Task: estimate the DFT-r2SCAN result for AlCaLaRh₂ (Imm2, no. 44).
Answer: wavelength of the reflectance dip 540 nm and reflectivity at the dip 46 %

Task: estimate the DFT-r2SCAN result for GeO₄Sn (Cmmm, no. 65).
Answer: bulk modulus 230 GPa